Task: estimate the DFT-r2SCAN result for BaBPO5 (space group P3_121).
Answer: rms displacement along one axis at 0 K (Ba) 0.037 Å, rms displacement along one axis at 0 K (B) 0.051 Å, rms displacement along one axis at 0 K (P) 0.041 Å and rms displacement along one axis at 0 K (O) 0.059 Å

Task: estimate the r²SCAN+rVV10 result for Cd4TeSe3 (space group P-43m).
Answer: rms displacement along one axis at 0 K (Cd) 0.048 Å, rms displacement along one axis at 0 K (Te) 0.042 Å and rms displacement along one axis at 0 K (Se) 0.046 Å

Task: estimate the DFT-r2SCAN result for CaIn (space group I4/mmm).
Answer: rms displacement along one axis at 0 K (Ca) 0.056 Å and rms displacement along one axis at 0 K (In) 0.045 Å

Q: What does DFT-r2SCAN give for Ba2Bi2O7 (space group Imma)?
A: The rms displacement along one axis at 0 K (Ba) is 0.039 Å, the rms displacement along one axis at 0 K (Bi) is 0.027 Å and the rms displacement along one axis at 0 K (O) is 0.061 Å.

Task: estimate the DFT-r2SCAN result for CsCN5 (space group P2_1/c).
Answer: rms displacement along one axis at 0 K (Cs) 0.051 Å, rms displacement along one axis at 0 K (C) 0.061 Å and rms displacement along one axis at 0 K (N) 0.069 Å

Task: estimate the DFT-r2SCAN result for SnB4O7 (space group Pmn2_1).
Answer: rms displacement along one axis at 0 K (Sn) 0.039 Å, rms displacement along one axis at 0 K (B) 0.049 Å and rms displacement along one axis at 0 K (O) 0.049 Å

Task: estimate the r²SCAN+rVV10 result for Sc3In3HfSe8 (space group R-3m).
Answer: rms displacement along one axis at 0 K (Sc) 0.048 Å, rms displacement along one axis at 0 K (In) 0.056 Å, rms displacement along one axis at 0 K (Hf) 0.035 Å and rms displacement along one axis at 0 K (Se) 0.043 Å

Q: What does DFT-r2SCAN give for YScO2Se (space group P2_1/m)?
A: The rms displacement along one axis at 0 K (Y) is 0.036 Å, the rms displacement along one axis at 0 K (Sc) is 0.043 Å, the rms displacement along one axis at 0 K (O) is 0.054 Å and the rms displacement along one axis at 0 K (Se) is 0.044 Å.

Q: What does DFT-r2SCAN give for SrMgZnF6 (space group P-31c)?
A: The rms displacement along one axis at 0 K (Sr) is 0.043 Å, the rms displacement along one axis at 0 K (Mg) is 0.052 Å, the rms displacement along one axis at 0 K (Zn) is 0.044 Å and the rms displacement along one axis at 0 K (F) is 0.066 Å.

Q: What does DFT-r2SCAN give for tetragonal CsN3 (space group I4/mcm)?
A: The rms displacement along one axis at 0 K (Cs) is 0.053 Å and the rms displacement along one axis at 0 K (N) is 0.085 Å.

Task: estimate the r²SCAN+U result for ScZrV2O6 (space group P1).
Answer: rms displacement along one axis at 0 K (Sc) 0.040 Å, rms displacement along one axis at 0 K (Zr) 0.033 Å, rms displacement along one axis at 0 K (V) 0.038 Å and rms displacement along one axis at 0 K (O) 0.053 Å

Task: estimate the DFT-r2SCAN result for Na2Zn2Si2O7 (space group Ama2).
Answer: rms displacement along one axis at 0 K (Na) 0.068 Å, rms displacement along one axis at 0 K (Zn) 0.043 Å, rms displacement along one axis at 0 K (Si) 0.042 Å and rms displacement along one axis at 0 K (O) 0.058 Å

Task: estimate the DFT-r2SCAN result for BaCa2Y6O12 (space group P-6).
Answer: rms displacement along one axis at 0 K (Ba) 0.039 Å, rms displacement along one axis at 0 K (Ca) 0.050 Å, rms displacement along one axis at 0 K (Y) 0.035 Å and rms displacement along one axis at 0 K (O) 0.058 Å

Task: estimate the DFT-r2SCAN result for MgSe2 (space group Pnnm).
Answer: rms displacement along one axis at 0 K (Mg) 0.061 Å and rms displacement along one axis at 0 K (Se) 0.044 Å

Task: estimate the r²SCAN+U result for beta-CrAsO4.
Answer: rms displacement along one axis at 0 K (Cr) 0.037 Å, rms displacement along one axis at 0 K (As) 0.033 Å and rms displacement along one axis at 0 K (O) 0.054 Å

Q: What does DFT-r2SCAN give for SrBeF4 (space group P2_1/c)?
A: The rms displacement along one axis at 0 K (Sr) is 0.043 Å, the rms displacement along one axis at 0 K (Be) is 0.061 Å and the rms displacement along one axis at 0 K (F) is 0.067 Å.